First-principles data

BaNi$_2$Zn$_9$ [I4$_1$/amd] | r2SCAN+rVV10 | magnetization M: 0.00 μB per atom
MgSnAsP [Cc] | r2SCAN+rVV10 | magnetization M: 0.00 μB per atom
Mg2HgZnS4 [I-42m], carriers: electrons | PBEsol, with HSE06's band energies | electron mobility along the highest-mobility axis (full matrix elements): 250 cm2/V·s | ab-plane electron mobility μ$_e$ for tetragonal, trigonal or hexagonal symmetry: 250 cm2/V·s | electron mobility μ$_n$ parallel to c (tetragonal, trigonal or hexagonal symmetry): 200 cm2/V·s | μ(m*$_{DOS}$/m$_0$)^(3/2) for electrons: 25 cm2/V·s | τ$_m$ (electrons): 32 fs | abs(S) at n$_e$ = 10¹⁸ cm⁻³ (same model): 270 uV/K
manganese metasilicate [C2/c] | DFT-HSE06 | theoretical energy gap: 4.19 eV
Cr$_{12}$P$_7$ [P-6], spin polarization neglected | r2SCAN+rVV10 | V/N: 11.4 Å³/atom
Ra2Ru2O7 [R-3m] | DFT-r2SCAN | ΔH$_f$: -1.59 eV per atom
B2 HfCo [Pm-3m], (221) surface plane | DFT-r2SCAN | electron work function: 3.55 eV
Bi$_{15}$Sc$_{16}$HfS$_{48}$ [R3] | DFT-r2SCAN (remark: with spin-orbit coupling) | formation energy ΔE$_{cp}$ relative to the most competing phases: 61 meV atom⁻¹
Tm$_3$HfN$_4$ [Cmmm] | DFT-r2SCAN | ΔH$_f$: -2.12 eV per atom
α-ThSi2-type lanthanum disilicide [I4$_1$/amd], (110) surface plane | DFT-r2SCAN | surface energy σ: 0.83 J/m2
Y$_3$VO$_6$ [Ia-3], (111) surface plane, on: cation | r2SCAN+U (remark: with the H2O and NH3 split) | relative energy of adsorption ΔE$_{ad}$(H$_2$O) − ΔE$_{ad}$(NH$_3$) at a surface metal or metalloid ion: -1.50 eV
RbPO$_2$NH [R-3] | DFT-r2SCAN | G-modulus: 17 GPa | Young's modulus: 44 GPa
KTaSBr$_4$ [C2] | HSE06+D3 | magnetization M: 0.00 μB per atom
PrAsO3 [P21/c], start: r²SCAN | GW (G0W0 from r2SCAN) (remark: 4f levels left out) | theoretical energy gap: 5.72 eV
TlMo$_6$O$_{17}$ [P-3m1] | DFT-r2SCAN | magnetization M: 0.00 μB per atom
B2 GdAu | DFT-r2SCAN | maximum on-site magnetic moment: 7.18 μ_B | magnetic polarization J: 0.00 T | magnitude of the spin polarization at the Fermi level: 0.00 % | energetic preference for ferromagnetism over the lowest-lying alternative ordering: -29 meV per magnetic atom
Ca$_3$MoO$_6$ [R-3] | DFT-r2SCAN | magnetization M: 0.00 μB per atom
CrZrVTe$_4$ [Cm] | DFT-r2SCAN (remark: the magnetic order is undecided) | magnetization M: 0.00 μB per atom
Sc$_{16}$Cu$_{32}$Ga$_{15}$N [Im-3m] | DFT-PBEsol | G-modulus: 37 GPa | Young's modulus: 100 GPa
NaYSe$_2$ [Pmmn] | DFT-r2SCAN | B$_0$: 42 GPa
Pb$_3$SnTe$_4$ [P4/mmm], (110) surface plane | DD-RSH-CAM, as a correction to r2SCAN+rVV10 | ionization energy (IE) calculated with the DD-RSH-CAM hybrid functional: 3.92 eV | E$_{vac}$ − E$_{CBM}$ (DD-RSH-CAM): 3.61 eV
β-NaFeO2-type magnesium silicon nitride | r2SCAN+rVV10 | ΔH$_f$: -1.43 eV per atom
CdSnSbP [Cc] | r2SCAN+rVV10 | V/N: 29.4 Å³/atom
LiGaMo$_2$O$_8$ [P-1] | r2SCAN+rVV10 | magnetization M: 0.00 μB per atom